Calculated properties

CH3Cl* → CH3* + Cl* on the Al-terminated RuAl(100) surface by rev-vdW-DF2 (remark: this method missed its lab check) -> Ea from the adsorbed reactant 0.32 eV, saddle-point energy with respect to the gaseous reactant -0.05 eV
substrate-free ZrO2 film 8 cation layers thick, cut parallel to the (-101) plane of the monoclinic P21/c crystal, 1 HCl adsorbed on each surface per 35 Å² cell by r²SCAN+rVV10 (remark: not checked against measurements) -> surface energy per unit area (mean of both faces, relative to the crystal and free HCl at 0 K) 0.64 J/m^2, E − E_ref (ref.: bulk monoclinic P21/c with isolated HCl at 0 K) 175.8 meV per cation, ΔE_ads per HCl vs. the bare slab (exothermic if negative) -2.246 eV
gas-phase reaction As(hmds)3 → As(hmds)2 + hmds, hmds: bis(trimethylsilyl)amido by PBE0-D3(BJ) (remark: not checked against measurements) -> bond dissociation enthalpy at 298 K 233.8 kJ mol⁻¹, reaction entropy at a temperature of 298 K and a pressure of 1 bar 291 J/(mol K)
3C-SiC in F-43m by r²SCAN + Boltzmann transport (3- and 4-phonon scattering) (remark: only informally compared with measurements) -> lattice thermal conductivity κ_pure at room temperature (no phonon-isotope scattering) 587 W/m-K
the reaction RhCl(CO)* → Rh(CO)* + Cl* on Rh(111) by rev-vdW-DF2 (remark: this method missed its lab check) -> Ea from the adsorbed reactant 0.44 eV
nitrogen incorporated in place of oxygen in an amorphous In-Zn-O network (In-to-Zn ratio of 1 to 1) by DFT-HSE06 (remark: a learned potential made the glass; not checked against measurements, and a related check on crystals missed; a single hole may be bound too weakly) -> standard deviation over sites of the effective correlation energy U 0.53 eV
(O2)_i in a-InGaO (In:Ga = 3:1), next to a void, where at charge 0 it settles as molecular O2 in the triplet state, both O atoms lacking bonds to metal cations by DD-PBE0 (remark: a learned potential made the glass; not checked against measurements, and a related check on crystals missed; one site in one model) -> U_eff -0.26 eV
polar orthorhombic (Pca21) Hf0.5Zr0.5O2 with La on 6.25% of the cation sites and compensating vacancies on 1.56% of the O sites, (001) film at -2% biaxial strain, one quasi-random Hf15Zr15La2O63 cell, uniform polarization reversal with the polar and spacer layers swapping roles by DFT (LDA) (remark: not checked against measurements) -> polarization reversal barrier 50.4 meV per formula unit, relative energy of the reversed state (initial state = 0, dopants not redistributed) 39.9 meV per formula unit, Ps = ΔP/2 along the c axis 52.8 μC/cm²
interstitial hydrogen in low-density amorphous InGaZnO4 (4.75 g/cm³), EF at CBM, ½H2 as reference state, 168-atom structure no. 3 by DD-PBE0 (remark: a learned potential made the glass; the activation energy is too high, to judge by measurements) -> E_f + Em (lowest formation energy, long-range migration barrier), q = +1 1.27 eV
cubic InP in F-43m, iridium substituting for indium, total magnetic moment 1 μB for q = +1 and 2 μB for q = 0 by HISS (remark: the spin is unsure; such barriers missed their lab check, and real ones can be far lower) -> non-radiative electron-capture barrier by Marcus theory, starting from charge state +1 0.70 eV, activation barrier for capture of a hole at charge 0, Marcus model 0.34 eV
elementary step Al(CH3)I2* + * → Al(CH3)I* + I* on Cu(111) by harmonic transition-state theory on r²SCAN+rVV10//rev-vdW-DF2 (remark: the same calculation in rev-vdW-DF2 missed its lab check on barriers) -> base-10 logarithm of the forward reaction rate constant in s⁻¹ at 200 °C 12.3, base-10 logarithm of the forward reaction rate constant in s⁻¹ at 300 °C 12.3, base-10 logarithm of the forward reaction rate constant in s⁻¹ at 400 °C 12.4, log₁₀ of the surface reaction probability per collision from the gas phase at 300 °C 0.0
amorphous HfO2 with 6.7×10¹⁴ OH/cm², reaction HfCl4 → HfCl3* + Cl* at a full inhibitor layer of trimethoxy(propyl)silane (bound by Si(nPr)(OMe)3 + H* → SiC5H13O2* + CH4O; 2.5 per nm²), 1.19 nm² supercell by ωB97M-V//r²SCAN+rVV10 (remark: not checked against measurements; from a constrained structure, not a true saddle; one patch of a glass that a learned potential made; the top may be a constrained point on the way into the layer) -> ΔETS (vs. separated reactants) -0.69 eV, increase in TS energy caused by the inhibitor, relative to the uninhibited surface, each at its best site 1.86 eV
wurtzite BeO in P6_3mc, oxygen-site vacancy, charge state +2 by DFT-r2SCAN (remark: such values missed their lab check) -> initial-state O 1s BE shift vs. pristine bulk (3-atom average, 2.7 Å from defect center, 3rd highest value of 3 site types there) 1.37 eV, ΔEB(O 1s) relative to the perfect crystal (initial state, mean of 8 atoms 2.7 Å from the defect centre, 2nd highest value among 3 kinds of site there) 1.49 eV, initial-state O 1s BE shift vs. pristine bulk (one atom at 2.7 Å from the defect center, highest-valued of 3 distinct environments there) 1.54 eV
gas-phase reaction YBr2 → YBr + Br by PBE0-D3(BJ) -> reactant Y-Br distance to the leaving group 2.569 Å, total Mayer-Wiberg bond order to the leaving ligand 1.03, relaxed stretching force constant of the bond being broken 164 N/m, q_Bader(LG), reactant (LG = leaving group) -0.72 e, electronic dissociation energy to unrelaxed fragments 447 kJ mol⁻¹
gaseous NiCl2(NCMe), name: (acetonitrile)dichloronickel by ωB97X-D3(BJ) -> Hirshfeld charge of the nickel atom 0.36 e, q_Hirshfeld per Cl atom -0.31 e, Hirshfeld charge on the acetonitrile ligand 0.26 e, Hirshfeld spin population ρ_spin(Ni) 1.69, Hirshfeld spin population per Cl atom 0.13, Hirshfeld spin population on the acetonitrile ligand 0.05
the gas-phase oxidative addition MoCp(CO)(NO) + SiH2Cl2 → Mo(SiH2Cl)CpCl(CO)(NO) by r²SCAN-D4//ωB97X-D3(BJ) (ωB97X-V for some structures) (remark: the same calculation in ωB97M-V missed its lab check on activation energies) -> H(TS) − H(separated reactants) at 298 K on the singlet (S = 0) surface -66.3 kJ mol⁻¹
the gas-phase dissociation MoOCl3 → MoCl3 + O by B2GP-PLYP-D3(BJ)//ωB97X-D3(BJ) (remark: not checked against measurements) -> energy required to break the bond at T = 0 K 6.34 eV
amorphous SiO2 with 4.1×10¹⁴ OH/cm², reaction Ru(C6H6)(chd) → Ru(C6H6)* + chd (Ru(C6H6)(chd) = (benzene)(1,3-cyclohexadiene)ruthenium) at a full inhibitor layer of bis(dimethylamino)dimethylsilane (bound by SiMe2(NMe2)2 + H* → SiC4H12N* + C2H7N; 2.1 per nm²), 1.45 nm² supercell by ωB97M-V//r²SCAN+rVV10 (remark: not checked against measurements; from a constrained structure, not a true saddle; includes a rearrangement of the surface; one patch of a glass that a learned potential made; the constraint may raise the top; the products lie above the transition state; the slab has a lower form) -> ΔETS (vs. separated reactants) 2.61 eV, increase in TS energy caused by the inhibitor, relative to the uninhibited surface, each at its best site 1.87 eV
amorphous indium gallium zinc oxide with an atomic ratio of In:Ga:Zn = 2:2:1, Zn atom (bonded to 5 O at 2.02 to 2.47 Å), no defects, quench #4 by HSE06 on r²SCAN geometries (remark: such values missed their lab check; a learned potential made the glass) -> nuclear quadrupole coupling constant C_Q of ⁶⁷Zn 5.8 MHz
Ge-doped β-Ga2O3 (C2/m, 2.5% of Ga sites substituted, 9.5×10²⁰ cm⁻³), dopants: neutral and periodic, site neighbors: 4 O, lattice: undoped r2SCAN, site symmetry: m, SOC: off by HSE06 on r²SCAN geometries (remark: not checked against measurements; another form is close in energy, and other methods may prefer it) -> impurity scattering potential for electrons (rms matrix element times cell volume) at q = 0.67 Å⁻¹ and 1.19 eV from the conduction band edge 87 eV Å³
gas-phase reaction P(NCO)3 → P(NCO)2 + NCO by a collision-limit estimate on r²SCAN-D4//PBE0-D3(BJ) (remark: not checked against measurements) -> log10(k∞,max/s⁻¹) at 200 °C -18.1, log10(k∞,max/s⁻¹) at 300 °C -11.6, log10(k∞,max/s⁻¹) at 400 °C -7.1
elementary step CH3CN* + * → CH3C* + N* on Ir(111) by RPBE//rev-vdW-DF2 (remark: not checked against measurements) -> reaction energy with each species adsorbed separately -0.84 eV
gaseous CHFClBr, name: bromochlorofluoromethane by r²SCAN-D4//ωB97X-D3(BJ) (remark: not checked against measurements) -> adiabatic EA (anion relaxes to weakly associated fragments) 1.21 eV
wz-AlN:Mg,Si with 8.33% Mg and 8.33% Si as percentages of all cation sites, (0001) film, +3% epitaxial strain, one Al40Mg4Si4N48 SQS supercell, single-domain state by DFT (LDA) (remark: not checked against measurements) -> stiffness coefficient C11 328 GPa, stiffness coefficient C12 100 GPa, stiffness coefficient C13 110 GPa, stiffness coefficient C33 256 GPa, stiffness coefficient C44 122 GPa
Be-doped tetragonal (P42/nmc) ZrO2 with Be on 3.12% of cation sites and compensating vacancies on 1.56% of O sites, lattice-matched to the polar phase's (001) plane under +2% biaxial strain, own minimum-energy orientation, cation disorder from a single Zr31BeO63 SQS by r²SCAN+rVV10 (remark: the tetragonal cell is distorted, and is tetragonal only on average) -> mean net Bader charge of Be 1.76 e, mean net Bader charge of Zr 2.68 e, mean net Bader charge of O -1.35 e
gas-phase dissociative electron attachment e⁻ + GaMe3 → GaMe2⁻ + CH3 by CCSD(T)//ωB97X-D3(BJ) (remark: not checked against measurements) -> minimum energy thermochemically required for the reaction at 0 K 2.22 eV
removal of OH from gaseous NiCl(OH) to leave NiCl by CCSD(T)//ωB97X-D3(BJ) (remark: not checked against measurements) -> energy required to break the bond at T = 0 K 3.94 eV
chlorine incorporated in place of oxygen in an amorphous In-Ga-O network (In-to-Ga ratio of 1 to 2), per-site values, averaged by DFT-HSE06 (remark: a learned potential made the glass; not checked against measurements; some of its traps are shallow in r2SCAN, and may ionise in a larger cell) -> (+/-) thermodynamic transition level below the conduction band edge -0.57 eV
Pd solute at the Σ9(114)[1-10] STGB in bcc Mo, 0.84 nm² per solute atom by DFT-r2SCAN (remark: this method missed its lab check) -> segregation energy at the most stable site, relative to a substitutional site in bulk Mo (negative = favorable segregation) -1.10 eV
hexagonal Ti5Si3 (titanium silicide) in P6_3/mcm, Ag impurity, chemical potentials bounded by the elemental phases or spontaneous vacancy formation, competing compounds not considered by RPBE on r²SCAN geometries (remark: not checked against measurements) -> activation energy for interstitial diffusion at equilibrium under Ti-rich conditions, referenced to the most stable site 1.90 eV, activation energy for interstitial diffusion at equilibrium under Si-rich conditions, referenced to the most stable site 2.13 eV
clean NiAl(110) slab, O atom (bonded to 2 Al and Ni of the surface; one of 2 alike) of reacted O2 (split into 2 × O (on Al and Ni)), 1.08 nm⁻² coverage by r²SCAN ΔSCF on r²SCAN+rVV10 geometries (remark: not checked against measurements; other products may be lower) -> O 1s binding energy shift relative to O bonded to 2 H in gas-phase H2O, with the work function of the adsorbate-free surface added -5.36 eV, initial-state O 1s binding energy shift (vs. O bound to 2 H in gaseous H2O, work function of the adsorbate-free surface added) 0.25 eV, screening contribution to the O 1s binding energy shift with respect to O bound to 2 H in gaseous H2O, with the work function of the adsorbate-free surface added -5.61 eV
wurtzite AlN, arsenic substituting for aluminum, charge -3, spin 1/2, about C1 symmetry, nucleus: Al with 4 N at 1.81 to 1.90 Å, 3.22 Å from the atom with the most spin by r²SCAN on HSE06 geometries (remark: this charge is never the stable one; the isotropic part lacks core polarization) -> a_iso(²⁷Al) 32.6 MHz, b(²⁷Al) = (A∥ − A_iso)/2 1.91 MHz